DFT results

* (Na, S) pair in the Al32In4N36 host: HSE06 level and multiphonon plus radiative capture, with detailed balance DLTS peak temperature 791 K